| compound | symmetry | case | functional | magnetic moment within the atomic spheres of the uppermost Fe atoms [μ_B] |
|---|---|---|---|---|
| Fe₃Ge₄ | C2/m | (31-2)-oriented surface, terminated by Ge over Fe | r²SCAN | 2.78 |